r²SCAN gives Ca2Pt3CuGe4 (P-4m2) an unscreened Drude ħω_p of 4.85 eV, a minimum Drude plasma frequency over polarization directions of 2.88 eV, an energy of the lowest plasmon mode of 14.18 eV, a plasmonic quality factor −ε_1/ε_2 at 633 nm of 0.83, a solar-weighted absorptance of an optically thick sample of 34 % and a visible light transmission (VLT) through a 10 nm film of 39 %. r²SCAN gives La12Ni6Ga (No. 204) a Re ε_r at 633 nm wavelength of -7.0 and an imaginary permittivity ε″ at 633 nm of 17. r²SCAN predicts that Ni8AlP2 (Immm) has a distance between the nearest nickel and phosphorus atoms of 2.24 Å and a distance between the nearest nickel and aluminum atoms of 2.39 Å. r²SCAN gives Zr3Cu4Sn4 (No. 121) a tin 5p occupation number per atom of 3.1 and a band center ε_5p − E_F of occupied Sn states of -2.52 eV. r²SCAN+U gives BaMnTcO6 (No. 149) a theoretical minimum direct band gap of 0.83 eV. r²SCAN predicts that Sr2GaSbO6 (Fm-3m) has an electron DOS mass m_de of 0.23 m_e, a conduction band effective density of states N_c at room temperature of 2.8e+18 cm^-3, an energy separation between the two lowest conduction bands of 4.07 eV, an effective hole mass of 1.8 m_e, a density of states effective mass of holes of 5.1 m_e and a N_v at room temperature of 2.9e+20 cm^-3. r²SCAN gives MnRuSn4 (No. 97) a net magnetic moment μ of 0.00 μB per atom. r²SCAN gives NdPdGe2 (No. 63) a Re ε_r at 633 nm wavelength of 0.47 and an imaginary permittivity ε″ at 633 nm of 17.